Simulation summary

PET-OMat-S (machine-learned potential) run on Pt-Ni-Cu-Al compound PtNi4CuAl4 (Amm2, no. 38) finished: bulk modulus = 166 GPa
MACE-MPA-0 (machine-learned potential) run on Fe2Co3Ni3B4 (iron cobalt nickel boride) (Amm2, no. 38) finished: bulk modulus = 241 GPa
PBEsol run on CaNiCN (P4/nmm) finished: bulk modulus = 158 GPa
PBEsol run on HfZr3Mn4Rh4Ge4 (P-43m, no. 215) finished: bulk modulus = 206 GPa
PET-OMat-S (machine-learned potential) run on Mg-La-Au-In compound Mg3La3AuIn2 (P-62m, no. 189) finished: bulk modulus = 48 GPa
MACE-MPA-0 (machine-learned potential) run on ZrNi2Si (zirconium nickel silicide) (P63/mmc, no. 194) finished: bulk modulus = 174 GPa
PBEsol run on MgAgInSe2S (Cm, no. 8) finished: bulk modulus = 54 GPa
rVV10 run on NbW2S5Te (Cm, no. 8) finished: bulk modulus = 52 GPa
Stillinger-Weber (force field) run on Zn4SSe2Te (Amm2, no. 38) finished: bulk modulus = 80 GPa
r2SCAN run on BeZn2Se3 (beryllium zinc selenide) (P3m1, no. 156) finished: bulk modulus = 69 GPa
PBEsol run on La2Pd2Ge (lanthanum palladium germanide) (P4/mbm, no. 127) finished: bulk modulus = 84 GPa
PBEsol run on CsClF6 (R-3, no. 148) finished: bulk modulus = 10 GPa
PBEsol run on Al5GaP5As (P1, no. 1) finished: bulk modulus = 84 GPa
EAM (force field) run on Ti4Ag3 (I4/mmm) finished: bulk modulus = 96 GPa
r2SCAN run on YSc3Si6Ge6 (Cm, no. 8) finished: bulk modulus = 90 GPa
MACE-MPA-0 (machine-learned potential) run on WTiC2 (P31m) finished: bulk modulus = 270 GPa
r2SCAN run on Ag2In4BiSbTe4 (C222, no. 21) finished: bulk modulus = 41 GPa
SevenNet-l3i5 (machine-learned potential) run on Ir2Pd3 (R-3m) finished: bulk modulus = 214 GPa
PBEsol run on Ca2OS (Pmmn, no. 59) finished: bulk modulus = 73 GPa
PBEsol run on CsCuS (cesium copper sulfide) (Cmcm, no. 63) finished: bulk modulus = 18 GPa
PET-OMAD-S (machine-learned potential) run on RhSn4 (Ccce) finished: bulk modulus = 72 GPa
PBEsol run on Hf2C (hafnium carbide) (P-3m1, no. 164) finished: bulk modulus = 142 GPa
PET-OMat-S+D3(BJ) (machine-learned potential) run on InGa5TeSe5 (Cm, no. 8) finished: bulk modulus = 27 GPa
PET-OMAD-S (machine-learned potential) run on Ti4BiN2S (P-6m2, no. 187) finished: bulk modulus = 145 GPa